Co at the Σ3 (112)[1-10] symmetric tilt grain boundary in fcc Cu, one solute atom per 0.63 nm² by DFT-PBEsol (remark: the same calculation in r2SCAN missed its lab check) → solute segregation energy to the lowest-energy site from a substitutional site in bulk Cu (negative if bound) 0.05 eV
Sn at the Cu(111)/TiN(111) coincidence interface with N-terminated TiN, 1 solute per 0.66 nm², 4:3 surface unit cell match, twist angle 30°, TiN strain -2.4% and -2.4% by DFT-r2SCAN (remark: not checked against measurements; an idealized interface, with no sites tried inside the TiN) → solute segregation energy to the lowest-energy site from a substitutional site in bulk Cu (negative if bound) 0.07 eV
interfacial Pd in the Cu(111)/N-TaN(0001) coincidence interface (N-terminated TaN, WC structure type), 1 solute per 0.66 nm², 4:3 surface unit cell match, twist angle 30°, TaN strain -0.6% and -0.6% by DFT-r2SCAN (remark: not checked against measurements; an idealized interface, with no sites tried inside the TaN) → solute segregation energy to the lowest-energy site from a substitutional site in bulk Cu (negative if bound) -0.02 eV